DFT results

- α-cristobalite SiO2(101) with 4.9 single silanols per nm², band of the antisymmetric Si-O stretch of O bonded to two Si (one mode per cell) at the reacting site after the step O-H* + Si(nPr)(OMe)3 → O-Si(OMe)3* + C3H8, 1.6 nm² cell: PBEsol (remark: the product may have lower forms) mean bond distance of the stretching bonds 1.622 Å